Simulation summary

- Zr4N(1 0 0) surface in Pm-3m: DFT-r2SCAN γ_surf 1.6 J m⁻²
- diamond cubic silicon(1 0 0) surface in Fd-3m: DFT-r2SCAN γ_surf 1.5 J m⁻²; vs measured: surface energy = 1.36 J/m² (diamond, single crystal, (100) face)
- Tl8Ti8W7TeO40F8 in C2, (110) surface: DFT-r2SCAN γ_surf 0.7 J m⁻²
- Ag3SnTe4 in I-42m, (001) surface: r²SCAN+rVV10 γ_surf 0.4 J m⁻²
- Sr10O(PO4)6(01-11) surface in P3: DFT-r2SCAN (remark: may be polar) γ_surf 0.8 J m⁻²
- AgInSeS in Cc, (11-1) surface: r²SCAN+rVV10 γ_surf 0.5 J m⁻²
- Sr2F5(1 2 1) surface in Ibam: DFT-r2SCAN γ_surf 0.5 J m⁻²
- Li2Pb2S3(01-15) surface in R-3m: r²SCAN+rVV10 γ_surf 0.4 J m⁻²
- HfTaSi(1 1 1) surface in Fmmm: DFT-r2SCAN γ_surf 2.4 J m⁻²
- La4GeSe3(0 0 1) surface in I4/mmm: DFT-PBEsol γ_surf 0.6 J m⁻²
- β-LiAsSe2(1 0 0) surface: DFT-r2SCAN (remark: may be polar) γ_surf 0.2 J m⁻²
- bismuth disulfide(0 0 1) surface in C2/m: r²SCAN+D4 γ_surf 0.3 J m⁻²